When VRe<sub>2</sub> (space group Fd-3m, #227) is calculated with SCAN+rVV10, the N(E) within ~0.2 eV of E<sub>F</sub> is 0.731 states/eV per atom, the spin polarization ratio near the Fermi energy is -16.30 % and the maximum spin magnetic moment on a single atom is 1.553 Bohr magnetons.
When Rh<sub>2</sub>CoCuAl<sub>4</sub> (space group R-3m, #166) is calculated with PBEsol, the N(E) within ~0.2 eV of E<sub>F</sub> is 0.502 states/eV per atom, the single-crystal elastic constant C11 is 298.3 GPa, the single-crystal elastic constant C12 is 145.9 GPa, the single-crystal elastic constant C13 is 109.8 GPa, the single-crystal elastic constant C33 is 327.2 GPa and the single-crystal elastic constant C44 is 33.65 GPa.
We ran vdW-DF on Ta<sub>3</sub>Mn<sub>2</sub>Ni (space group Cmmm, #65) and found that its N(E) within ~0.2 eV of E<sub>F</sub> is 0.899 states/eV per atom.
We ran HISS+SOC on Ti<sub>4</sub>WCo (space group Cmmm, #65) and found that its N(E) within ~0.2 eV of E<sub>F</sub> is 0.876 states/eV per atom.
We ran PBEsol on V<sub>4</sub>TaIr<sub>5</sub> (space group P4/mmm, #123) (cell parameters taken from V<sub>4</sub>CrIr<sub>5</sub>) and found that its N(E) within ~0.2 eV of E<sub>F</sub> is 0.984 states/eV per atom.
We ran PBEsol on CaAlBr<sub>6</sub> (space group Fm-3m, #225) and found that its N(E) within ~0.2 eV of E<sub>F</sub> is 0.913 states/eV per atom.
When Sn<sub>2</sub>Si<sub>4</sub>GeC (space group Pm, #6) (at p = 6 GPa) is calculated with WC, the N(E) within ~0.2 eV of E<sub>F</sub> is 0.125 states/eV per atom.
When AgHgAl<sub>2</sub>O<sub>4</sub> (space group P-6m2, #187) (cell parameters taken from AgAuAl<sub>2</sub>O<sub>4</sub>) is calculated with r2SCAN, the N(E) within ~0.2 eV of E<sub>F</sub> is 0.354 states/eV per atom.